Simulation summary

Y-doped tetragonal (P42/nmc) HfO<sub>2</sub> with Y on 6.25% of cation sites and compensating vacancies on 1.56% of O sites (ε<sub>xx</sub> = ε<sub>yy</sub> = -2% referred to the polar phase's (111) plane, this phase's own lowest-energy orientation, one SQS realization, Hf<sub>30</sub>Y<sub>2</sub>O<sub>63</sub>) was studied in DFT-r2SCAN (remark: not checked against measurements; the tetragonal cell is distorted, and is tetragonal only on average), where its mean optical permittivity equals 4.60. the gas-phase reaction SnF2 → SnF + F was studied in a collision-limit estimate on r2SCAN-D4//PBE0-D3(BJ) (remark: not checked against measurements; spin-orbit coupling is treated only roughly), where its log10 of an upper bound on the high-pressure rate constant in s⁻¹ (200 °C) equals -40.1, its log10 of an upper bound on the high-pressure rate constant in s⁻¹ (300 °C) equals -30.3 and its log10 of an upper bound on the high-pressure rate constant in s⁻¹ (400 °C) equals -23.4. The 24 Ga atoms in InGaZnO<sub>4</sub> in the amorphous phase (undefected host, quenched structure no. 7) was studied in DFT-r2SCAN (remark: such values missed their lab check; a learned potential made the glass), where its mean size of the quadrupole coupling C_Q of ⁷¹Ga (over all) equals 14.4 MHz, its mean size of the quadrupole coupling C_Q of ⁷¹Ga (over the 15 bonded to 4 O) equals 13.6 MHz and its mean size of the quadrupole coupling C_Q of ⁷¹Ga (over the 8 bonded to 5 O) equals 16.0 MHz. Sb on C's site in 3C-SiC (F-43m) (charge +1, no free-carrier scattering, 1e20 defects/cm³, 300 K, relaxation-time approximation) was studied in PBEsol (partly with r2SCAN force constants) + T-matrix and Boltzmann transport (remark: the same calculation in r2SCAN missed its lab check on dopants that give free carriers; the defect's scattering is probably a little low; may not be converged in the phonon mesh), where its phonon frequency (below which 50% of the heat is carried) equals 2.9 THz and its phonon mean free path (below which 50% of the heat is carried) equals 240 nm. Within B2GP-PLYP-D3(BJ)//ωB97X-D3(BJ), gaseous As(OMe) (name: methoxoarsenic) (remark: not checked against measurements) is found to have a vertical ionization energy of 8.17 eV, an adiabatic ionization energy of 7.93 eV, a vertical electron affinity of 0.67 eV, an adiabatic electron affinity of 0.80 eV and an anion vertical detachment energy of 0.86 eV. An In atom (bonded to 5 O at 2.10 to 2.18 Å) in amorphous In2O3 (defect-free, quenched sample 3) was studied in DFT-r2SCAN (remark: such values missed their lab check, which had only other elements; a learned potential made the glass), where its quadrupole coupling C_Q of ¹¹⁵In equals -129 MHz and its field-gradient asymmetry η equals 0.83. gaseous SnF4(OH2) (name: aquatetrafluorotin) was studied in binary-encounter-Bethe (BEB) theory on Hartree-Fock orbitals with an ωB97M-V threshold (remark: not checked against measurements; its ionization threshold is unsure), where its total electron-impact ionization cross section at 200 eV equals 7.74 Å², its total electron-impact ionization cross section at 500 eV equals 5.13 Å² and its total electron-impact ionization cross section at 1000 eV equals 3.27 Å². the CH<sub>3</sub>C(C)CCH<sub>3</sub>* + O* → CH<sub>3</sub>C(C)CCH<sub>2</sub>* + OH* step on the (0001) surface of Ru was studied in harmonic transition-state theory on r2SCAN+rVV10//rev-vdW-DF2 (remark: the same calculation in rev-vdW-DF2 missed its lab check on barriers), where its log10 of the forward rate constant in s⁻¹ (200 °C, per site at unit coverages) equals -1.3, its log10 of the forward rate constant in s⁻¹ (300 °C, per site at unit coverages) equals 1.1, its log10 of the forward rate constant in s⁻¹ (400 °C, per site at unit coverages) equals 2.9 and its log10 of the backward rate constant in s⁻¹ (300 °C, per site at unit coverages) equals 4.9. Within r2SCAN ΔSCF on r2SCAN+rVV10 geometries, a C atom (bonded to H and 2 C, and to Ru of the surface) of intact adsorbed NiCp2 on clean RuAl(110) (areal coverage of 1.00 per square nanometer) (remark: not checked against measurements; partly dissociated, with a bond stretched by over 18%) is found to have a core-level C 1s binding-energy shift (relative to C bonded to 4 H in gaseous CH4, after adding the adsorbate-free surface's work function) of -2.18 eV, an initial-state part of the C 1s shift (relative to C bonded to 4 H in gaseous CH4, after adding the adsorbate-free surface's work function) of 2.13 eV and a final-state (screening) part of the C 1s shift (relative to C bonded to 4 H in gaseous CH4, after adding the adsorbate-free surface's work function) of -4.31 eV. An O atom (bonded to 1 In and 2 Ga; 3.74 Å from the defect) (the lower in coupling of 2 such) at interstitial H (charge +1; as a hydroxyl; nearest metals Ga at 2.3 Å, Ga at 2.3 Å, Ga at 2.5 Å, Ga at 2.9 Å and In at 3.2 Å) in amorphous In-Ga oxide (In:Ga = 1:1) was studied in HSE06 on r2SCAN geometries (remark: such values missed their lab check; a learned potential made the glass), where its quadrupole coupling C_Q of ¹⁷O equals 5.46 MHz. A Cl atom (bonded to Mo, and to Ir of the surface; Cl-Mo 2.57 Å, Cl-surface Ir 2.39 Å; one of 2 alike) of intact adsorbed MoCl5 on bare Ir(111) (coverage 0.98 per nm²) was studied in r2SCAN ΔSCF on r2SCAN+rVV10 geometries (remark: not checked against measurements; may be in another magnetic state), where its core-level Cl 2p3/2 binding-energy shift (relative to Cl bonded to H in gaseous HCl, after adding the adsorbate-free surface's work function) equals -4.11 eV, its initial-state part of the Cl 2p3/2 shift (relative to Cl bonded to H in gaseous HCl, after adding the adsorbate-free surface's work function) equals 0.68 eV and its final-state (screening) part of the Cl 2p3/2 shift (relative to Cl bonded to H in gaseous HCl, after adding the adsorbate-free surface's work function) equals -4.79 eV. LuAuGe (P63mc) (r2SCAN structure) was studied in r2SCAN with spin–orbit coupling + Boltzmann transport with a constant mean free path (remark: not checked against measurements), where its transverse orbital magnetoresistance Δρ/ρ (averaged over three axes, with field times mean free path at 100 T nm) equals 3.2 %, its transverse orbital magnetoresistance Δρ/ρ (averaged over three axes, with field times mean free path at 1000 T nm) equals 140 %, its longitudinal orbital magnetoresistance Δρ/ρ (averaged over three axes, with field times mean free path at 100 T nm) equals 0.73 % and its longitudinal orbital magnetoresistance Δρ/ρ (averaged over three axes, with field times mean free path at 1000 T nm) equals 14 %. gaseous GaOF⁻ (doublet, anion of: fluorooxogallium) was studied in ωB97X-D3(BJ), where its Ga-O distance equals 1.724 Å, its Ga-F distance equals 1.853 Å and its F-Ga-O angle equals 126 degrees. gaseous RuF2(CO) (name: carbonyldifluororuthenium) was studied in ωB97M-V//ωB97X-D3(BJ), where its ground-state spin multiplicity equals 3. decomposition of adsorbed SiCl<sub>2</sub>CH<sub>3</sub> to adsorbed CH<sub>3</sub> and adsorbed SiCl<sub>2</sub> on the Mo(110) surface was studied in rev-vdW-DF2 (remark: not checked against measurements), where its reaction energy (each species adsorbed separately) equals 0.00 eV. Within DFT-PBEsol, alpha-zirconium diantimonide (crystal structure from r2SCAN, cell edges c, a, b in order of increasing length) is found to have a product ρλ of resistivity and mean free path (constant mean free path, along a) of 127 ×10⁻¹⁶ Ω m², a product ρλ of resistivity and mean free path (constant mean free path, along b) of 50.7 ×10⁻¹⁶ Ω m², a product ρλ of resistivity and mean free path (constant mean free path, along c) of 75.2 ×10⁻¹⁶ Ω m² and a product ρλ of resistivity and mean free path (constant mean free path, from the conductivity's mean over directions) of 73.4 ×10⁻¹⁶ Ω m². A C atom (in C9H17HfN2; bonded to 3 H and N; one of 4 alike) of the adsorbed product of the step O-H* + HfCp(NMe2)3 → O-Hf(C5H5)(NMe2)2* + HNMe2 on α-cristobalite SiO2(101) with 4.9 single silanols per nm² (coverage 0.61 per nm²) was studied in HSE06 ΔSCF on r2SCAN+rVV10 geometries (remark: not checked against measurements; the product may have lower forms), where its core-level C 1s binding-energy shift (relative to C bonded to 3 H and N in gaseous HfCp(NMe2)3) equals 0.36 eV. Within transition-state theory on ωB97M-V//r2SCAN+rVV10, MoO2Cl2 adsorbed on a full inhibitor layer of 1,2-ethanedithiol (bound by ethanedithiol + OH* → C2H5S2* + H2O; 2.7 per nm²) on a-Al<sub>2</sub>O<sub>3</sub> (7.2 OH/nm²) (1.11 nm² surface unit cell, gas-phase pressure of 10 Pa) (remark: not checked against measurements; one patch of a glass that a learned potential made; the slab has a lower form; with estimated vibrations) is found to have a log10 of the equilibrium fractional coverage by the intact molecule, ignoring reactions (400 °C) of -6.8. Within r2SCAN+rVV10 with HSE06 band edges, P<sub>i</sub> in monoclinic arsenic selenide (P2<sub>1</sub>/c, monoclinic) (remark: a lower state may be missing; a charge may not be stable) is found to have a transition level above valence band (+1/0) of 0.72 eV, a transition level below conduction band (+1/0) of 1.28 eV, a transition level above valence band (0/-1) of 0.86 eV, a transition level below conduction band (0/-1) of 1.14 eV, a transition level above valence band (-1/-3) of 1.71 eV and a transition level below conduction band (-1/-3) of 0.29 eV. AlMe2Cl adsorbed on bare Si(111), with adatoms and rest atoms (2×2) (coverage 0.65 per nm², reacted: split into AlCH3Cl (on Si) and CH3 (on Si), 1 Al-C bond opened) was studied in RPBE-D3//r2SCAN+rVV10 (remark: the same calculation in r2SCAN+rVV10 missed its lab check; counts from the monomer, though the vapour can be largely dimers; other products may be lower), where its reactive adsorption energy from the gas (negative if exothermic) equals -2.23 eV. Within harmonic transition-state theory on optB88-vdW//rev-vdW-DF2, the reaction SiF2* → SiF* + F* on Si-terminated Mo3Si(110) (remark: the same calculation in rev-vdW-DF2 missed its lab check on barriers) is found to have a log10 of the forward rate constant in s⁻¹ (200 °C) of 5.4, a log10 of the forward rate constant in s⁻¹ (300 °C) of 6.6, a log10 of the forward rate constant in s⁻¹ (400 °C) of 7.4, a log10 of the backward rate constant in s⁻¹ (300 °C, per site at unit coverages) of 8.3 and a log10 of the reaction probability per collision from the gas (300 °C) of 0.0. the gas-phase reaction [FeBr2]2 → 2 FeBr2 was studied in a collision-limit estimate on PBE0-D3(BJ) (remark: not checked against measurements; a ground state's spin is unsure), where its log10 of an upper bound on the high-pressure rate constant in s⁻¹ (200 °C) equals 2.5, its log10 of an upper bound on the high-pressure rate constant in s⁻¹ (300 °C) equals 5.3 and its log10 of an upper bound on the high-pressure rate constant in s⁻¹ (400 °C) equals 7.3. The reaction Hf* + 4 F* + 2 HCl(g) → Hf vacancy + HfF2Cl2(g) + 2 HF(g) at a top Hf atom (originally bonded to already come out onto the surface, 6.3 Å from its site, and has 6 F) on fluorinated monoclinic HfO2(-111), with 18.3 F per nm² (in a rebuilt form of the surface, 1.31 nm² cell) was studied in RPBE//r2SCAN+rVV10 (remark: r2SCAN+rVV10 missed its lab check on which materials etch; the surface has many rebuilt forms, and lower ones may exist; the surface is metastable, as it has a lower form), where its overall reaction energy per atom removed equals 1.47 eV. the aqueous cleavage of the Hf-O bond of Hf(OH)3-OY(OH)2(H2O) (a cluster model of doped or mixed HfO2) by OH⁻ (1 M etchant, +3 explicit H2O, hydrolytic cleavage) was studied in ωB97M-V/C-PCM//B3LYP-D4 (remark: this method missed its lab check; includes the metal's uptake of water; the metal may hold too few waters; forms with a further bridge, which can be much lower, were left out), where its Gibbs energy of the reactant complex relative to the separated reactants (25 °C) equals -180.0 kJ/mol, its Gibbs energy of the transition state relative to the separated reactants (Hf-O breaks, 25 °C) equals -99.3 kJ/mol and its Gibbs energy of the product complex relative to the separated reactants (25 °C) equals -100.4 kJ/mol. Within ωB97X-D3(BJ), gaseous IrOF2⁺ (singlet, cation of: difluorooxoiridium) is found to have a Hirshfeld charge on the Ir atom of 1.01 e, a Hirshfeld charge on the O atom of 0.07 e and a Hirshfeld charge on each F atom of -0.04 e. polar orthorhombic (Pca21) HfO<sub>2</sub> with Yb on 6.25% of the cation sites and compensating vacancies on 1.56% of the O sites (fully relaxed, one Hf<sub>30</sub>Yb<sub>2</sub>O<sub>63</sub> special quasirandom structure (SQS), single-domain, x_1 along the long axis and x_3 along P, with P referenced to fluorite) was studied in DFT-PBEsol (remark: not checked against measurements), where its elastic constant C11 equals 375 GPa, its elastic constant C22 equals 383 GPa, its elastic constant C33 equals 380 GPa, its elastic constant C23 equals 129 GPa, its elastic constant C13 equals 119 GPa and its elastic constant C12 equals 150 GPa. A Ga atom (bonded to 4 O at 1.82 to 1.93 Å) (the lower in coupling of 2 such) in gallium zinc oxide (amorphous, 2 Ga per 1 Zn) (undefected host, quenched structure no. 2) was studied in DFT-r2SCAN (remark: such values missed their lab check; a learned potential made the glass), where its quadrupole coupling C_Q of ⁷¹Ga equals 23.1 MHz and its field-gradient asymmetry η equals 0.85. heavily antimony-doped silicon (Fd-3m, 3.12% of sites substituted, 1.5×10²¹ cm⁻³) (periodically repeated neutral dopants, lattice constants fixed at the undoped r2SCAN values, no SOC) was studied in LAK on r2SCAN geometries (remark: not checked against measurements), where its Fermi level above the conduction band edge (undoped host with as many electrons in rigid bands) equals 0.341 eV and its density of states at the Fermi level (undoped host with as many electrons in rigid bands) equals 8.1e+21 per eV per cm³. Within r2SCAN ΔSCF on r2SCAN+rVV10 geometries, a surface Zr atom (bonded to 7 O; 1.4 Å below the adsorbate-free surface's top heavy atom) beside reacted ClF3 (split into ClF (on O and Zr) and 2 × F (on Zr)) on bare monoclinic-phase ZrO<sub>2</sub> (-111) substrate (areal coverage of 0.75 per square nanometer) (remark: its lab check passed, but had no case like this; its calibration, in a metal, may not carry over; other products may be lower; less sure for a transition metal in a compound) is found to have a core-level Zr 3d5/2 binding energy (from the vacuum level of the adsorbate-free surface, calibrated to one measured line) of 186.77 eV. Within DD-r2SCAN, H<sub>i</sub> in diamond-cubic germanium (Fd-3m, cubic) (lowest-energy structure taken separately for each charge) is found to have an isotropic principal value of the elastic dipole (positive if it expands the crystal) (charge -1, Fermi level at the valence band top) of 2.1 eV. Within transition-state theory on r2SCAN+rVV10, tricarbonyl(trimethylenemethane)ruthenium adsorbed on a full inhibitor layer of benzotriazole (bound by benzotriazole + NH2* → C6H4N3* + NH3; 3.4 per nm²), less one molecule per cell, on amorphous Si<sub>3</sub>N<sub>4</sub> with surface densities of 4.3 NH<sub>2</sub> and 4.3 NH per nm² (1.16 nm² surface unit cell, gas-phase pressure of 10 Pa) (remark: not checked against measurements; one patch of a glass that a learned potential made; the slab has a lower form; with estimated vibrations) is found to have a log10 of the equilibrium fractional coverage by the intact molecule, ignoring reactions (250 °C) of -7.4. Within RPBE//rev-vdW-DF2, a layer of surface-bound CO on a (110) slab of tetragonal MoSi<sub>2</sub> terminated by both Mo and Si atoms (1.25 nm² surface supercell) (remark: not checked against measurements; a forced packing, past saturation) is found to have a mean adsorption energy per adsorbate (negative if bound) (12.0 per nm²) of -0.53 eV, a mean adsorption energy per adsorbate (negative if bound) (13.6 per nm²) of -0.27 eV and a mean adsorption energy per adsorbate (negative if bound) (16.8 per nm²) of 0.17 eV.